Simulation summary

Within ωB97M-V//ωB97X-D3(BJ), gaseous PdCl2(cod) (name: dichloro(1,5-cyclooctadiene)palladium) is found to have a Pd 4d character of the excess-electron orbital in the rearranged anion of 50 %, a Cl 3p character of the excess-electron orbital in the rearranged anion of 27 %, a C 2p character of the excess-electron orbital in the rearranged anion of 13 %, a contribution from outside the free atoms' occupied shells to the added electron's orbital in the rearranged anion of 5 % and an RMS radius of the excess-electron orbital in the rearranged anion of 1.9 Å.
La on Al's site next to a vacancy of O in α-Al2O3 in R-3c (charge -1, spin 1/2, about C1 symmetry, nucleus: O with 4 Al at 1.85 to 2.08 Å, 2.95 Å from the atom with the most spin) was studied in r2SCAN on HSE06 geometries (remark: in a test radical the isotropic part was over 25% off the all-electron value), where its Fermi contact hyperfine coupling a_iso of ¹⁷O equals -32.8 MHz and its A_dip(¹⁷O) (A∥ = A_iso + 2A_dip) equals -3.89 MHz.
Within r2SCAN-D4/SMD//B3LYP-D4, the rupture of the Si–Si bond in SiH2F-SiH3 (a cluster representing silicon) on acid hydrolysis with H3O⁺ in aqueous medium (associative attack at 1 molar etchant, with 3 more water molecules included explicitly) (remark: this method missed its lab check; probably too high, as the hydronium must stay beside the bond) is found to have a Gibbs free energy barrier at 25 °C (largest rise from the reactants or any preceding minimum) of 144.2 kJ/mol and a base-10 logarithm of the per-bond Eyring rate in s⁻¹ at 25 °C and an etchant concentration of 1 mol L⁻¹ of -12.5.
Within binary-encounter-Bethe (BEB) theory on G0W0 levels//ωB97X-D3(BJ), gaseous ZnH(NH2) (name: amidohydridozinc) (remark: this method missed its lab check) is found to have a maximum total electron-impact ionization cross section of 6.30 Å².
Within transition-state theory on r2SCAN+rVV10, the reaction Si3H8(g) → Si2H5* + SiH3* (dissociative adsorption; Si2H5 goes to the Si adatom and SiH3 to the Si rest atom) at an adatom and the nearest rest atom (bare Si and bare Si) on clean adatom-reconstructed Si(111)-2×2 (calculated in a cell of 1.54 square nanometers) (remark: this method missed its lab check on barriers) is found to have a log10 of the rate constant (s⁻¹) for reaction from the adsorbed state at 800 °C of 9.9 and a log10 of the rate constant (s⁻¹) for reaction from the adsorbed state at 1000 °C of 10.2.
Within HSE06 on r2SCAN+rVV10 geometries, manganese-doped zinc blende ZnO, 8.33 at.% on the cation sublattice (relaxed lattice parameters and positions (zero stress), one Zn44Mn4O48 SQS, no configurational averaging) (remark: this method missed its lab check; a structure has almost no gap, so the k-mesh may be too coarse) is found to have a calculated electronic band gap (counting any defect levels) of 1.36 eV.
SiCl2OCH3 adsorbed on Si-terminated ZrSi2(021) (axes c < a < b) was studied in rev-vdW-DF2, where its net charge of the adsorbed species by Bader analysis equals -0.51 e, its adsorbate-induced work function change, one adsorbate per 0.92 nm² equals -0.38 eV and its highest unscaled harmonic adsorbate frequency ω_max equals 3034 cm-1.
Within B3LYP-D4/C-PCM, the first transition state in the aqueous cleavage of the Si-O bond of Si(OH)3-OTi(OH)3 (a cluster model of a silicate of Ti) by OH⁻ (3 further explicit waters, etchant at 1 mol/L, associative path; at this point: Si-O forms and H transfer) is found to have a distance between the central Si and the leaving O of 1.663 Å, an abs(ν_imag) of 513 cm-1, a Si···O distance for the bond being formed of 1.931 Å and an angle of the bond being formed to the leaving-group bond of 87 deg.
An O atom (bonded to C, and to 2 Co of the surface) of intact adsorbed tBuCOOH on bare Co(0001) surface (θ = 1.19 nm⁻²) was studied in RPBE ΔSCF on r2SCAN+rVV10 geometries (remark: its lab check passed, but had no case like this), where its O 1s core-level binding energy relative to E_F (calibrated against one experimental peak) equals 532.56 eV.
gaseous SiF2(OSiMe3) (name: difluoro(trimethylsiloxo)silicon) was studied in G0W0@ωB97X-D3(BJ)//ωB97X-D3(BJ) (remark: not checked against measurements), where its vertical ionization energy from occupied level 13 (counted from the HOMO, degenerate levels as one) equals 15.8 eV, its vertical ionization energy from occupied level 14 (counted from the HOMO, degenerate levels as one) equals 16.3 eV, its vertical ionization energy from occupied level 15 (counted from the HOMO, degenerate levels as one) equals 16.7 eV, its vertical ionization energy from occupied level 16 (counted from the HOMO, degenerate levels as one) equals 17.5 eV, its vertical ionization energy from occupied level 17 (counted from the HOMO, degenerate levels as one) equals 18.0 eV and its vertical ionization energy from occupied level 18 (counted from the HOMO, degenerate levels as one) equals 19.4 eV.
AlCl2 adsorbed on the F-precovered (11.7 nm⁻²), Al/Ir-terminated IrAl(110) surface (1.02 nm² of surface per periodic cell) was studied in rev-vdW-DF2 (remark: the surface itself rearranges; an adsorbed state may be short-lived; the layer has a lower arrangement that the search missed; may include a further rebuilding of the surface), where its closest Cl(ads)–Ir(surf) contact equals 2.59 Å and its longest Al-Cl bond length in the adsorbate equals 2.31 Å.
An O atom (neighbours Ga at 1.90 Å (which has 4 O), Zn at 1.96 Å (5 O), In at 2.07 Å (4 O); 2.66 Å from the defect) at an O vacancy (charge 0; the missing O was bonded to 4 In; nearest metals In at 2.0 Å, In at 2.1 Å, In at 2.5 Å, In at 2.5 Å and Ga at 3.5 Å) in low-density amorphous InGaZnO4 (5.53 g/cm³) (spectrum broadened by 1 eV, photon energies calibrated using the experimental ZnO peak) was studied in r2SCAN with half a core hole (remark: such values missed their lab check; a learned potential made the glass), where its O K-edge onset energy (σ = 0.25 Mb) equals 531.22 eV, its center of mass of the O K-edge XAS spectrum between 528 and 548 eV equals 538.51 eV, its O K-edge XAS peak position (1st of 3 peaks) equals 534.7 eV, its energy position of oxygen K-edge XANES peak 2 of 3 equals 537.3 eV and its O K-edge absorption peak energy (3rd of 3 peaks) equals 546.4 eV.